First-principles data

cubic Cu3VS4(110) grown on monoclinic InNbO4(010), coincidence cell 2
functional: r2SCAN+rVV10
work of separation: 0.771 J/m^2
shortest interatomic distance across the interface: 1.92 Å
interfacial dipole energy: 1.04 eV

rhombohedral Ba3V2O8(0001) grown on monoclinic ScAl3N4(010) [wurtzite (11-20)]
functional: r2SCAN+rVV10
work of separation: 0.910 J/m^2
shortest interatomic distance across the interface: 1.88 Å
interfacial dipole energy: -2.28 eV

cubic V3Ge(100) grown on orthorhombic Ag3Sn(001)
functional: r2SCAN+rVV10
work of separation: 2.52 J/m^2
shortest interatomic distance across the interface: 2.62 Å
V_CPD: -0.746 eV

rhombohedral PtCoO2(01-12) grown on hexagonal Nb2AlC(0001), coincidence cell 2
functional: r2SCAN+rVV10
work of separation: 4.38 J/m^2
shortest interatomic distance across the interface: 2.21 Å
V_CPD: 0.284 eV

cubic Ag(110) grown on trigonal Ag2BaS2(10-11), coincidence cell 3
functional: r2SCAN+rVV10
remark: this method failed a lab check: work of separation
work of separation: 1.10 J/m^2

hexagonal Hf5Ge3(10-10) grown on tetragonal SnO(001)
functional: r2SCAN+rVV10
remark: this method failed a lab check: work of separation
work of separation: 1.41 J/m^2

In(101)/Sr-terminated SrHfO3(101) stack
functional: r2SCAN+rVV10
remark: this method failed a lab check: a work of adhesion's change between two substrates
work of separation: 0.770 J/m^2
W_adh (upper limit 2 × metal surface energy): 0.770 J/m^2
Young contact angle θ_Y: 60.7 degrees

cubic CdSe(110) grown on cubic Dy2O3(110)
functional: r2SCAN+rVV10
work of separation: 0.681 J/m^2
shortest interatomic distance across the interface: 2.20 Å
interfacial dipole energy: 1.42 eV